First-principles data

Our DFT code (r2SCAN) run on Mg-doped GaP (10^18 cm⁻³) grown at 600 °C with an anion share of 0.7 finished: log10 p (cm^-3) = 17.91, acceptor ionization energy = 0.0392 eV, solute supersaturation Δμ = 0.00773 eV
VASP (PBEsol with hybrid band edges) run on Ta-doped WS2 (10^19.3 cm⁻³) grown at 900 °C with an anion share of 0 finished: log10 p (cm^-3) = 17.93, decimal logarithm of the solubility in atoms per cubic centimetre = 20.52, solute supersaturation Δμ = -0.689 eV